When trigonal Ac1 I1 O8 Tc2 (space group P3̄m1, trigonal) is calculated with r²SCAN, the volume is 24.0 Å³/atom.